Simulation summary

| crystal | space group | case | theory | remark | configuration-coordinate difference ΔQ between the q = +2 and q = +1 equilibrium geometries [amu^½ Å] | largest single-atom relaxation between charge states +2 and +1 [Å] |
|---|---|---|---|---|---|---|
| HfZrO4 | Pc | Sr_Hf center, net spin 2 μB at charge +2 and 1 μB at charge +1 | DD-r²SCAN | the same atoms are lower as another defect | 3.48 | 0.31 |